Calculated properties

1. a-Si4O5N2, reaction Si-N + HBr → Si-Br + H-N of one molecule with one Si-N bond, TS, representative 1.73 Å bond, attacked Si with 2 O + 2 N neighbours, leaving N with 3 Si neighbours at 107° and 129° to the bond: r2SCAN+rVV10 (remark: a learned potential made the glass; the highest of 2 saddles; the attacked bond doesn't fully break) Bader charge of the attacked Si 3.17 e, Bader charge of the leaving N -2.14 e, Bader charge of the molecule's Br -0.57 e, Bader charge of the transferred H 0.41 e
2. (0001)-oriented β-Si3N4 with 6.0 NH2 and 6.0 NH surface species per nm², band of the Si-N stretch of NH bonded to Mo and Si (mixed with the Si-N stretch of NH2 bonded to Si; Mo-N stretch of NH bonded to Mo and Si; one mode per cell) at the reacting site after the step N-H* + Mo(NtBu)2(NMe2)2 → N-Mo(NtBu)2(NMe2)* + HNMe2, A_cell = 1.5 nm²: DFT (PBEsol) (remark: not checked against measurements; the product may have lower forms; rough, from few k-points) infrared intensity (per cell, summed over both in-plane directions) 160 km/mol
3. hydroxylated α-cristobalite SiO2(101) (single silanols, 4.9 OH/nm²), N atom (in H5N2Si; bonded to H, N and Si) of the adsorbed product of the step O-SiH3* + N2H4 → O-SiH2(NHNH2)* + H2 (earlier: SiH3(NiPr2) binds at O-H and loses NiPr2 as HNiPr2), at a coverage of 0.61/nm²: HSE06 ΔSCF on r2SCAN+rVV10 geometries (remark: its lab check passed, but had no case like this; the product may have lower forms) core-level N 1s binding energy (from the vacuum level of the adsorbate-free surface, calibrated to one measured line) 405.36 eV
4. thermal ALD of ZrAl3 on Al-terminated D023-ZrAl3(110) from Zr(N(CH3)2)4, then Al(CH3)3, doses: 10 Pa for 2 s then 100 Pa for 10 s, with 5 s purges: a mean-field microkinetic model on rev-vdW-DF2 (worse than guessing on published processes) (remark: this model missed its lab check; growth from the precursor alone may be false; the model has no sink for the precursor's carbon, so any that stays limits growth; saturation is unsure, as dense layers rebuild the surface; no growth of ZrAl3, with solid ZrC favoured; that may be false, as this functional puts deposition too far uphill) net Al growth per cycle (100 °C) 0.00 atoms/nm², net Zr growth per cycle (100 °C) 0.00 atoms/nm²
5. Si dangling bond back-bonded to two Si and one O near the HfO2/Si(001) interface, 0.4 Å into the Si from interface 1, the upper (001) face of Si against HfO2, total charge 0, reaction: Si-H → H in one of that atom's back bonds: DFT (r2SCAN) (remark: one path at one site in one model; the same calculation in HSE06 missed its lab check) forward barrier 1.83 eV, reverse barrier 0.04 eV, reaction energy (final less initial state) 1.79 eV
6. single Mg atom adsorbed on monolayer 1T-SnS2: r2SCAN+rVV10 (remark: this method missed its lab check on metal adatoms) adsorption energy from the free atom (negative if bound) -2.359 eV
7. bilayer of PtSSe (Se-Pt-S from the bottom) on H-MoTe2 in AbA CaB stacking, registry given bottom first, anions in caps, strained to a shared lattice constant a: rev-vdW-DF2 (remark: not checked against measurements) valence band maximum relative to the vacuum above -5.960 eV, conduction band minimum relative to the vacuum above -5.101 eV
8. indium zinc oxide (amorphous, 1 In per 5 Zn), Zn atom (bonded to 3 O; to 4 O without the defect; 2.35 Å from the defect) at an O vacancy with one H 2.3 Å away (charge -1; as H on metal; the missing O was bonded to 1 In and 4 Zn; the metals nearest to the vacant site are Zn at 1.5 Å, Zn at 1.7 Å, Zn at 2.0 Å, Zn at 2.4 Å and In at 2.4 Å): HSE06 on r2SCAN geometries (remark: such values missed their lab check; a learned potential made the glass; it may ionize in a larger cell; metals trap two of the electrons, and in HSE06 such forms are almost never as stable as charge +1) quadrupole coupling C_Q of ⁶⁷Zn 32.8 MHz
9. indium zinc oxide (amorphous, 2 In per 1 Zn), O atom (neighbours Zn at 1.94 Å (which has 4 O), In at 2.05 Å (3 O), In at 2.14 Å (5 O); 4.84 Å from the defect) at an O vacancy holding one H (charge 0; as H on metal; the missing O was bonded to 2 In and 2 Zn; nearest metals Zn at 1.8 Å, Zn at 2.1 Å, In at 2.5 Å, In at 2.8 Å and In at 3.1 Å): DFT (r2SCAN) (remark: not checked against measurements; a learned potential made the glass; it may ionize in a larger cell; this form is never the stable one in HSE06) isotropic ¹⁷O hyperfine coupling -62.0 MHz, principal ¹⁷O hyperfine value (smallest in size) -50.2 MHz, principal ¹⁷O hyperfine value (middle in size) -50.6 MHz, principal ¹⁷O hyperfine value (largest in size) -85.2 MHz
10. aluminum nitride (AlN), pair made of a substitutional Zr impurity at the Al site and a substitutional B impurity at the Al site, charge -1, spin 1, about Cs symmetry, nucleus: Al with 4 N at 1.83 to 1.92 Å, 3.45 Å from the atom with the most spin, mean of 2 alike: DD-PBE0 on HSE06 geometries (remark: sensitive to the k-mesh; the isotropic part lacks core polarization) isotropic ²⁷Al hyperfine coupling a 10.8 MHz, axial ²⁷Al hyperfine coupling b (A∥ = a + 2b) 0.63 MHz
11. Ruddlesden-Popper phase Ca4Hf3O10, P21/c phase under 0% (001) epitaxial strain, Ruddlesden-Popper aristotype axes chosen so that a ≤ b: PBEsol on r2SCAN+rVV10 geometries (remark: not checked against measurements; the Ruddlesden-Popper cell can't hold tilts that may lower it) mean Born effective charge of O along a -2.62 e, mean Born effective charge of O along b -2.62 e, mean Born effective charge of O along c -2.56 e
12. the reaction cyclo[C(CH3)(SiI)CHCHCHCH]* → (MeCp)* + SiI* on Sc/Si-terminated ScSi(010) (axes c < a < b): r2SCAN+rVV10//rev-vdW-DF2 (remark: the same calculation in rev-vdW-DF2 missed its lab check; the path may rise further; the barrier may be far too high, as the path may not begin at the reactant's lowest pose; only an estimate, as no saddle converged; further bonds break past the saddle) activation barrier from the adsorbed reactant 0.93 eV
13. bare (110)-oriented tantalum surface, W atom (in C4O4W; bonded to 4 C, and to 2 Ta of the surface) of the adsorbed product of the step W(CO)5* → W(CO)4* + CO* (earlier: W(CO)6 dissociates at its bond to CO), at a coverage of 0.81/nm²: r2SCAN+rVV10 (remark: the product may have lower forms) shortest bond length W-C 2.01 Å, longest bond length W-C 2.26 Å, shortest bond length W-Ta (to the surface) 2.65 Å, longest bond length W-Ta (to the surface) 2.78 Å, height above the adsorbate-free surface's top heavy atom 2.1 Å
14. silicon (Si), pair made of a substitutional Te impurity and a substitutional Sn impurity, charge 0, atom: Si with 3 Si at 2.33 to 2.34 Å and 1 Te at 2.63 Å, 2.6 Å from the defect: PBEsol ΔSCF on r2SCAN geometries (remark: such values missed their lab check; one k-point can split like atoms by about 0.3 eV; the frozen core may make Si's shifts 10 to 20% too large; less sure, as charge may have moved towards the hole) core-level Si 2p binding-energy shift (relative to the perfect crystal) 0.27 eV
15. the aqueous cleavage of the Ge-Se bond of GeH2(OH)-SeGeH3 (a cluster model of GeSe) by HF, 3 further explicit waters, etchant at 1 mol/L, associative path: B3LYP-D4/C-PCM (remark: this method missed its lab check) Gibbs energy rise at 25 °C (between the two points that set ωB97M-V's barrier) 75.7 kJ/mol
16. diamond(100)-(2×1) surface whose dimer atoms each carry one H, etch step (*C)2(*CH)CH + Br(g) → (*C)2(*CH)C• + HBr(g) (Br• taking H), A = 1.01 nm² per surface cell: RPBE//r2SCAN+rVV10 (remark: not checked against measurements; without the halogen atom's spin-orbit coupling) reaction energy (from the separated reactants to the separated products) 0.56 eV
17. N on O's site near the interface of amorphous HfO2 on amorphous In3GaZn2O8, 0.5 Å into the amorphous HfO2 from interface 1, at a site bonded to 2 Hf + 1 In + 1 Zn: DFT (r2SCAN) (remark: one site in one model; a metastable level in HSE06; includes a wider rearrangement of the stack; not converged with the cell's size; the same calculation in HSE06 missed its lab check) transition level above valence band of amorphous In3GaZn2O8 (+4/+3) 0.96 eV, transition level above valence band of amorphous In3GaZn2O8 (+4/+2) 0.40 eV, transition level above valence band of amorphous In3GaZn2O8 (+2/+1) 0.55 eV
18. iridium monosilicide (IrSi) (Pnma), (001) facet, MnP-type, lattice axes b < a < c, slab thickness 18.8 Å, relaxed 1×1, cut between layers separated by 0.79 Å, Si outermost on each side, Ir lying 0.80 Å under the outermost atom: DFT (r2SCAN) (remark: r2SCAN probably overstates the clean faces' magnetism) outward displacement from the bulk site -0.10 Å, lateral displacement from the bulk site 0.02 Å, Bader charge -1.54 e, shortest Ir-Si distance 2.371 Å
19. trigonal yttrium oxyfluoride, substitutional Cr impurity at the Y site: DFT (r2SCAN) distance from the Cr atom to its nearest neighbour, O (charge +3) 1.63 Å, displacement of the Cr atom from the lattice site (charge +3) 0.75 Å, distance from the Cr atom to its nearest neighbour, O (charge +2) 1.68 Å, displacement of the Cr atom from the lattice site (charge +2) 0.70 Å, distance from the Cr atom to its nearest neighbour, O (charge +1) 1.78 Å, displacement of the Cr atom from the lattice site (charge +1) 0.60 Å
20. a free-standing (101) film of 6 cation layers cut from tetragonal (P42/nmc) Hf0.5Zr0.5O2, indexed on a 3.6 × 3.6 × 5.2 Å cell, Hf and Zr in alternate planes, with 2 H2O taken up on each face, doped with 1 Ge for Hf per 45 Å² cell, dopants in the second cation layer at the face with the higher vacuum level before doping: LDA on r2SCAN+rVV10 geometries (remark: not checked against measurements) solution energy (taking up rutile GeO2 and giving off monoclinic HfO2) -0.032 eV per Ge
21. Si2Cl6 adsorbed on a free monolayer of WS2, coverage 0.72 per nm², intact: r2SCAN+rVV10 shortest nonbonded distance from adsorbate Cl to surface S 3.67 Å, largest change in Si-Si bond length on adsorption 0.031 Å, largest change in Si-Cl bond length on adsorption 0.002 Å
22. Si vacancy near the Si4O5N2/Si(001) interface, 2.1 Å from interface 1 into the Si, bonded to 4 Si atoms: hybrid DFT (HSE06) (remark: one site in one model; this method missed its lab check) isotropic Si-29 hyperfine coupling of the atom with the most spin (charge state -1) -475.2 MHz
23. Ni2Si (Pnma), Co2Si-type structure, axes b < a < c, in shear on (101) along [010], other stresses relaxed: DFT (r2SCAN) (remark: this method missed its lab check) ideal shear strength (first peak of the true stress) 9.51 GPa, ratio of the ideal strength to the shear modulus 0.123
24. palladium monosilicide (PdSi) (Pnma), MnP structure, setting with c > a > b: DFT (r2SCAN) Bader charge of Si (on the site beside 6 Pd and 2 Si) 0.67 e, Bader charge of Pd (on the site beside 6 Si and 4 Pd) -0.67 e